Calculated properties

| compound | symmetry | functional | volume [Å³ per atom] |
|---|---|---|---|
| AgCdI<sub>3</sub> (silver cadmium iodide) | Cc, no. 9 | DFT-HSE06 | 42 |